Computed values

At the r²SCAN with HSE06 band edges level, the bismuth/InGaP2(001) contact (remark: this method failed a lab check: a barrier's change between two contacts on one III–V crystal; this method failed a lab check: a barrier's change between two nitrides or other such compounds on Si or Ge) shows an n-type Schottky barrier height of 0.81 eV and a p-type Schottky barrier height of 0.92 eV.